Computed values

Crystal  Space group  System  Functional  Remark  Result
HfWVTe6  P3m1  -  rev-vdW-DF2  -  atomic volume 26.5 Å^3/atom
Ge₃PbC₄  Pm, #6  -  DFT-LDA  -  calculated band gap 0.00 eV
Co₇Mn  Fm3̄m, #225  -  SevenNet-l3i5 (machine-learned potential)  -  atomic volume 10.4 Å^3/atom
Al₂La₆NO  Fm3̄m, #225  -3% (110) biaxial strain  M11-L  doubtful  electronic density of states near the Fermi level (within about 0.2 eV) 0.475 states/eV per atom